Computed values

When a strontium atom occupying a bismuth lattice site in rhombohedral Bi2Te3 (R-3m) is calculated with DFT-HSE06, the minimum Sr–Te interatomic distance in charge state -1 is 3.27 Å and the Sr dopant offset from the lattice site at q = -1 is 0.05 Å.